ordered Sn0.5Si0.5O2 (Pmn21, orthorhombic), (100) surface, 8.9 Å thick film
functional: PBEsol
ionization potential (IP): 6.41 eV

rock-salt PbSe (Fm-3m), (001) surface, 18.6 Å film
functional: SCAN
ionization potential (IP): 4.75 eV

HfZrS2Se2 (C2/m, monoclinic), 2D sheet, layer count 2
functional: HSE06@PBE
ionization potential (IP): 6.15 eV

ordered Ge2.5Si0.5C (P3m1, trigonal), (11-20) surface, 3.6 Å thick film
functional: PBEsol
ionization potential (IP): 4.67 eV

ilmenite MgTiO3, (0001) surface, 18.5 Å thick film
functional: r²SCAN+rVV10
ionization potential (IP): 6.01 eV

LuTaO4 (P2/c), (001) surface, 5.2 Å film
functional: PBE
ionization potential (IP): 6.73 eV

ordered Ge0.5Si0.5O2 (C2221, orthorhombic), (110) surface, 5.0 Å thick film
functional: HSE06@PBE
ionization potential (IP): 9.82 eV

In2Ga2AlAs5 (R3m), (11-20) surface, 6.2 Å film
functional: PBEsol
ionization potential (IP): 5.07 eV

double perovskite Ba2YNbO6, (110) surface, 12.0 Å thick film
functional: r²SCAN
ionization potential (IP): 5.41 eV

InGaSeTe (R3m, rhombohedral), 2D sheet, layer count 2
functional: HSE06@PBE
remark: doubtful
ionization potential (IP): 5.17 eV

NaKCl2 (R-3m), (11-20) surface, 8.5 Å film
functional: PBE
ionization potential (IP): 6.07 eV

BiSb3Te4Se2, 2D sheet
functional: HSE06@PBE
remark: doubtful
ionization potential (IP): 5.38 eV